Within DFT-PBE, Cd2Zn2SeTe3 (R3m, #160) (-3.6% biaxial (0001) strain at constant perpendicular cell length) is found to have a mean distance to the nearest neighbour of 2.599 Å, a shortest distance from Cd to its first shell of neighbours of 2.643 Å and a longest distance from Cd to its first shell of neighbours of 2.809 Å.

Within DFT (LDA), PdPtCo2O4 (C2/m) (+2% biaxial strain in the (010) plane, other dimensions held) is found to have a mean distance to the nearest neighbour of 1.917 Å, a shortest distance from Co to its first shell of neighbours of 1.880 Å and a longest distance from Co to its first shell of neighbours of 1.902 Å.